Within DFT (r2SCAN), Sr5Ni2Zn5 (space group C2/m, #12) is found to have a NN Ni–Zn separation of 2.42 angstrom, a smallest zinc–zinc separation d_min of 3.08 angstrom, a NN Sr–Ni separation of 3.15 angstrom and a NN Sr–Zn separation of 3.20 angstrom. Within r2SCAN+rVV10, AgSn2Bi (space group P4/mmm, #123) is found to have a NN Ag–Sn separation of 3.04 angstrom and a smallest bismuth–bismuth separation d_min of 3.24 angstrom. Within r2SCAN+rVV10, CuAuGa2Te4 (space group I-4, #82) is found to have a NN Cu–Te separation of 2.56 angstrom, a NN Ga–Te separation of 2.63 angstrom and a NN Au–Te separation of 2.71 angstrom. Ba2GaAl2 (space group C2/m, #12) was studied in DFT (r2SCAN), where its NN Ga–Al separation equals 2.60 angstrom and its NN Ba–Al separation equals 3.45 angstrom.